Computed values

Crystal	Space group	Case	Method	Remark	Result
Sr₃CaSe₄	Pm-3m, #221	+2.25% shear strain between [110] and [001]	r²SCAN	-	strain energy per atom 1.115 meV/atom; shearing stress (τ) 0.540 GPa
Fe₁₃Ge₃	Pm-3m, #221	+3% uniaxial strain along [111]	GGA-PBEsol	doubtful	strain energy per atom 9.608 meV/atom
Cd₃HgS₄	R3m, #160	+3% biaxial strain in the (11-20) plane, other dimensions held	GGA-PBEsol	doubtful: two programs disagree under PBEsol	strain energy per atom 16.89 meV/atom
Sn₅STe₄	R3m, #160	+2% biaxial strain in the (11-20) plane	SevenNet-l3i5 (machine-learned potential)	-	strain energy per atom 5.058 meV/atom; mean in-plane normal stress in the tension-positive convention 1.153 GPa
Ba₂Si₃O₈	P2₁, #4	+1.5% biaxial strain in the (001) plane, other dimensions held	r²SCAN+D3(BJ)-ATM	-	strain energy per atom 3.016 meV/atom; mean in-plane normal stress in the tension-positive convention 1.983 GPa
La₂YCu₃O₆	C2/m, #12	+1.5% biaxial strain in the (001) plane	GGA-PBEsol	-	strain energy per atom 2.357 meV/atom; mean in-plane normal stress in the tension-positive convention 1.609 GPa
Cu₂HfTe₃	C2/m, #12	-3.6% uniaxial strain along [100]	r²SCAN	-	strain energy per atom 8.678 meV/atom; uniaxial stress σ (positive in tension) -3.089 GPa
gamma-Ti3O5	C2/c	+4.5% shear strain between [010] and [100]	r²SCAN	-	strain energy per atom 5.635 meV/atom; shearing stress (τ) 3.488 GPa
Y₈Pd	P-62m, #189	-0.8% biaxial strain in the (0001) plane	MEAM (force field)	-	strain energy per atom 1.030 meV/atom; mean in-plane normal stress in the tension-positive convention -0.671 GPa
Mg₄AuCu₂Al	C2/m, #12	+0.75% shear strain between [100] and [010]	PET-OMat-S (machine-learned potential)	doubtful	strain energy per atom 0.093 meV/atom; shearing stress (τ) 0.231 GPa
MgMnO₂	P2₁/m, #11	+0.75% shear strain between [100] and [010]	PET-OMat-S (machine-learned potential)	-	strain energy per atom 0.129 meV/atom; shearing stress (τ) 0.538 GPa
Hf₅Cd₄Al	P4/mmm, #123	+1% biaxial strain in the (001) plane	r²SCAN	doubtful	strain energy per atom 1.193 meV/atom